magnesium manganese nitride MgMnN2 (R-3m)
functional: DFT (r2SCAN)
formation energy: -0.85 eV/atom

potassium sodium beryllium oxide K2Na4Be2O5 (P42/mnm), electron carriers
functional: r2SCAN+SOC
Seebeck coefficient at 300 K (doping 1e+18 per cm³): -390 μV/K
Seebeck coefficient at 300 K (doping 1e+19 per cm³): -200 μV/K
Seebeck coefficient at 300 K (doping 1e+20 per cm³): -62 μV/K